1. diffusive transport of manganese in the bulk of rhodium: RPBE (remark: the same calculation in r2SCAN missed its lab check) energy of the substitutional Mn above the most stable state of Mn there 0.00 eV, energy of the pair of substitutional Mn and a vacancy on Rh sites above the most stable state of Mn there 1.67 eV